First-principles data

amorphous 10:1:1 indium-gallium-zinc oxide, O atom (bonded to 4 In; 3.34 Å from the defect) at interstitial H (charge -1; as H on metal; nearest metals In at 1.8 Å, In at 2.1 Å, In at 2.8 Å, In at 2.8 Å and In at 2.8 Å)
functional: LAK on r2SCAN geometries
remark: such values missed their lab check; a learned potential made the glass; usually not the lowest form at this charge
¹⁷O NMR quadrupolar coupling parameter C_Q: 0.99 MHz

amorphous oxide of In and Ga in the atomic ratio 1:1, O atom (bonded to 2 In and 1 Ga; 3.49 Å from the defect) at interstitial H (charge -1; as H on metal; nearest metals Ga at 1.7 Å, Ga at 2.2 Å, In at 2.3 Å, In at 2.9 Å and Ga at 3.1 Å)
functional: r2SCAN
remark: such values missed their lab check; a learned potential made the glass; usually not the lowest form at this charge; includes a lasting rearrangement of the glass
¹⁷O NMR quadrupolar coupling parameter C_Q: 4.20 MHz
EFG asymmetry parameter η: 0.15

amorphous 1:3:2 indium-gallium-zinc oxide, O atom (bonded to 1 In and 2 Zn at 1.92 to 2.05 Å), no defects, quench #7
functional: HSE06 on r2SCAN geometries
remark: such values missed their lab check; a learned potential made the glass
¹⁷O NMR quadrupolar coupling parameter C_Q: -3.69 MHz

amorphous 2:2:1 indium-gallium-zinc oxide, O atom (bonded to 2 Ga and 1 Zn at 1.83 to 1.94 Å), no defects, quench #8
functional: HSE06 on r2SCAN geometries
remark: such values missed their lab check; a learned potential made the glass
¹⁷O NMR quadrupolar coupling parameter C_Q: 6.05 MHz

amorphous InGaZnO4 of low density (4.75 g/cm³), O atom (bonded to 2 In and 1 Ga; 3.41 Å from the defect) at an O vacancy holding two H (charge 0; as two H on metals; the missing O was bonded to 1 Ga and 2 Zn; nearest metals Ga at 1.8 Å, Zn at 2.0 Å, Zn at 2.8 Å, In at 2.9 Å and Ga at 3.7 Å)
functional: HSE06 on r2SCAN geometries
remark: such values missed their lab check; a learned potential made the glass; the sign means little, as η is near 1
¹⁷O NMR quadrupolar coupling parameter C_Q: -4.19 MHz

amorphous Ga2O3, O atom (bonded to 3 Ga; 2.94 Å from the defect) at an O vacancy (charge 0; the missing O was bonded to 3 Ga; nearest metals Ga at 1.5 Å, Ga at 1.6 Å, Ga at 2.5 Å, Ga at 3.3 Å and Ga at 3.3 Å)
functional: HSE06 on r2SCAN geometries
remark: such values missed their lab check; a learned potential made the glass
¹⁷O NMR quadrupolar coupling parameter C_Q: 6.57 MHz

amorphous In-Zn oxide (In:Zn = 1:1), O atom (bonded to 4 Zn; 3.73 Å from the defect) at interstitial H (charge +1; as a hydroxyl; nearest metals Zn at 2.2 Å, Zn at 2.4 Å, Zn at 2.5 Å, In at 2.6 Å and In at 2.7 Å)
functional: r2SCAN
remark: such values missed their lab check; a learned potential made the glass; includes a lasting rearrangement of the glass
¹⁷O NMR quadrupolar coupling parameter C_Q: -2.36 MHz
EFG asymmetry parameter η: 0.74

amorphous In-Zn oxide (In:Zn = 1:2), O atom (bonded to 2 In and 2 Zn; 2.49 Å from the defect) at an O vacancy holding two H (charge 0; as two H on metals; the missing O was bonded to 2 In and 2 Zn; nearest metals Zn at 1.9 Å, In at 2.1 Å, In at 2.2 Å, Zn at 3.0 Å and Zn at 3.3 Å)
functional: HSE06 on r2SCAN geometries
remark: such values missed their lab check; a learned potential made the glass
¹⁷O NMR quadrupolar coupling parameter C_Q: 2.14 MHz

amorphous 4:2:3 indium-gallium-zinc oxide, O atom (bonded to 2 In and 2 Zn; 2.97 Å from the defect) at an O vacancy (charge 0; the missing O was bonded to 2 In, 1 Ga and 1 Zn; nearest metals In at 1.7 Å, Zn at 1.9 Å, In at 2.5 Å, Ga at 2.6 Å and Zn at 3.5 Å)
functional: r2SCAN
remark: such values missed their lab check; a learned potential made the glass; it may ionize in a larger cell
¹⁷O NMR quadrupolar coupling parameter C_Q: -2.40 MHz
EFG asymmetry parameter η: 0.85

amorphous 2:1:2 indium-gallium-zinc oxide, O atom (bonded to 2 In and 2 Zn; 2.80 Å from the defect) (the lower in coupling of 2 such) at an O vacancy (charge +2; the missing O was bonded to 1 Ga and 3 Zn; nearest metals Ga at 1.8 Å, Zn at 2.0 Å, Zn at 2.2 Å, Zn at 2.7 Å and In at 3.6 Å)
functional: HSE06 on r2SCAN geometries
remark: such values missed their lab check; a learned potential made the glass
¹⁷O NMR quadrupolar coupling parameter C_Q: 1.53 MHz

amorphous oxide of In and Zn in the atomic ratio 2:1, O atom (bonded to 2 In and 2 Zn at 2.01 to 2.26 Å), no defects, quench #2
functional: r2SCAN
remark: such values missed their lab check; a learned potential made the glass; the sign means little, as η is near 1
¹⁷O NMR quadrupolar coupling parameter C_Q: -2.46 MHz
EFG asymmetry parameter η: 0.92

amorphous 1:1:4 indium-gallium-zinc oxide, O atom (neighbours Zn at 1.95 Å (which has 3 O), Zn at 1.95 Å (4 O), In at 2.17 Å (5 O), In at 2.29 Å (5 O); 3.07 Å from the defect) at an O vacancy holding one H (charge +1; as H on metal; the missing O was bonded to 4 Zn; nearest metals Zn at 1.9 Å, Zn at 2.1 Å, Zn at 2.4 Å, Zn at 2.8 Å and Zn at 2.9 Å)
functional: r2SCAN
remark: such values missed their lab check; a learned potential made the glass; the sign means little, as η is near 1
¹⁷O NMR quadrupolar coupling parameter C_Q: -1.07 MHz
EFG asymmetry parameter η: 0.80

amorphous 3:2:1 indium-gallium-zinc oxide, O atom (bonded to 2 Ga and 2 Zn; 3.02 Å from the defect) at interstitial H (charge -1; as a hydroxyl; nearest metals Zn at 2.6 Å, Ga at 2.6 Å, In at 2.8 Å, Ga at 2.9 Å and Zn at 3.3 Å)
functional: HSE06 on r2SCAN geometries
remark: such values missed their lab check; a learned potential made the glass; metals trap two of the electrons, and in HSE06 such forms are almost never as stable as charge +1; includes a lasting rearrangement of the glass
¹⁷O NMR quadrupolar coupling parameter C_Q: -3.31 MHz

amorphous 1:1:2 indium-gallium-zinc oxide, O atom (bonded to 1 In, 1 Ga and 2 Zn; 3.36 Å from the defect) at interstitial H (charge -1; as H on metal; nearest metals Zn at 1.7 Å, Ga at 1.7 Å, Zn at 2.9 Å, Zn at 3.0 Å and In at 3.3 Å)
functional: r2SCAN
remark: such values missed their lab check; a learned potential made the glass; usually not the lowest form at this charge; includes a lasting rearrangement of the glass
¹⁷O NMR quadrupolar coupling parameter C_Q: 4.35 MHz
EFG asymmetry parameter η: 0.64

amorphous 3:1:2 indium-gallium-zinc oxide, O atom (bonded to 2 In and 2 Zn; 2.94 Å from the defect) at interstitial H (charge -1; as H on metal; nearest metals In at 1.7 Å, Zn at 2.4 Å, Zn at 2.4 Å, Zn at 2.5 Å and In at 2.8 Å)
functional: r2SCAN
remark: such values missed their lab check; a learned potential made the glass; usually not the lowest form at this charge
¹⁷O NMR quadrupolar coupling parameter C_Q: 1.41 MHz
EFG asymmetry parameter η: 0.36

amorphous oxide of In and Zn in the atomic ratio 1:5, O atom (bonded to 4 Zn; 3.19 Å from the defect) at interstitial H (charge -1; as H on metal; nearest metals Zn at 1.7 Å, Zn at 1.9 Å, Zn at 2.3 Å, Zn at 2.6 Å and Zn at 3.1 Å)
functional: r2SCAN
remark: such values missed their lab check; a learned potential made the glass; usually not the lowest form at this charge
¹⁷O NMR quadrupolar coupling parameter C_Q: -2.01 MHz
EFG asymmetry parameter η: 0.55